Simulation summary

r2SCAN+rVV10 gives the band of the Si-O stretch of OH bonded to Si (mixed with the motion of the slab's own bonds; the lower in wavenumber of 2 such; 2 modes per cell) at the reacting site before the step O-HfCl3* + O → O-HfOCl2* + Cl (earlier: HfCl4 binds at O-H and loses Cl as HCl) on alpha-cristobalite SiO₂ (101) surface carrying 4.9 × 10¹⁴ single silanols/cm² (in-plane cell area of 1.6 nm²) (remark: such values missed their lab check in r2SCAN+rVV10) a lower end of the band's harmonic frequency range of 913 cm^-1 and a max. harmonic freq. in the band of 930 cm^-1.